Computed values

1. amorphous Si₃N₄ surface with 4.3 NH₂ nm⁻² and 4.3 NH nm⁻², bis(ethylcyclopentadienyl)ruthenium adsorbed on a full inhibitor layer of phenol (bound by phenol → C6H5O* + H*; 1.7 per nm²), less one molecule per cell,, surface cell area 1.16 nm²: transition-state theory on ωB97M-V//r²SCAN+rVV10 (remark: not checked against measurements; one patch of a glass that a learned potential made; the slab has a lower form; with estimated vibrations) Arrhenius Ea for molecular desorption at 250 °C 1.25 eV, base-10 logarithm of the rate constant for desorption of the intact molecule in s⁻¹ at 150 °C 3.4, base-10 logarithm of the rate constant for desorption of the intact molecule in s⁻¹ at 250 °C 6.2, base-10 logarithm of the rate constant for desorption of the intact molecule in s⁻¹ at 350 °C 8.1
2. hydroxylated monoclinic HfO2(-111), with 2.3 terminal OH and 2.3 bridging OH per nm², MoF6 adsorbed, 1.31 nm² cell: transition-state theory on HSE06-D3(BJ)//r²SCAN+rVV10 (remark: not checked against measurements; includes a rearrangement of the surface; the adsorbed molecule has a nearly broken bond; the reference surface relaxed to a lower form) Arrhenius Ea for molecular desorption at 250 °C 2.43 eV, base-10 logarithm of the rate constant for desorption of the intact molecule in s⁻¹ at 150 °C -10.1, base-10 logarithm of the rate constant for desorption of the intact molecule in s⁻¹ at 250 °C -4.6, base-10 logarithm of the rate constant for desorption of the intact molecule in s⁻¹ at 350 °C -0.9, base-10 logarithm of the rate constant for desorption of the intact molecule in s⁻¹ at 450 °C 1.8
3. bare ruthenium(0001), tricarbonyl(trimethylenemethane)ruthenium adsorbed on a full inhibitor layer of imidazole (bound by imidazole → C3H3N2* + ½ H2; 4.4 per nm²), less one molecule per cell,, surface cell area 1.57 nm²: transition-state theory on rev-vdW-DF2//r²SCAN+rVV10 (remark: not checked against measurements; with estimated vibrations) Arrhenius Ea for molecular desorption at 250 °C 0.53 eV, base-10 logarithm of the rate constant for desorption of the intact molecule in s⁻¹ at 150 °C 11.2, base-10 logarithm of the rate constant for desorption of the intact molecule in s⁻¹ at 250 °C 12.4
4. bare copper(100), bis(ethylcyclopentadienyl)ruthenium adsorbed on a full inhibitor layer of aniline (bound by aniline → C6H6N* + ½ H2; 3.9 per nm²), less one molecule per cell,, surface cell area 1.01 nm²: transition-state theory on optB88-vdW//r²SCAN+rVV10 (remark: not checked against measurements; crowded by its periodic images; with estimated vibrations) Arrhenius Ea for molecular desorption at 250 °C 1.05 eV, base-10 logarithm of the rate constant for desorption of the intact molecule in s⁻¹ at 150 °C 5.7, base-10 logarithm of the rate constant for desorption of the intact molecule in s⁻¹ at 250 °C 8.1, base-10 logarithm of the rate constant for desorption of the intact molecule in s⁻¹ at 350 °C 9.7